Q: What does LDA give for wurtzite-structure AlN with an overall cation-site Sc fraction of 25% and the dopants placed only in every other basal plane (free of stress, Al36Sc12N48 per cell, easiest unconstrained route found for 180° polarization switching in 48 formula units) (remark: not checked against measurements)?
A: The switching barrier is 75.4 meV per formula unit.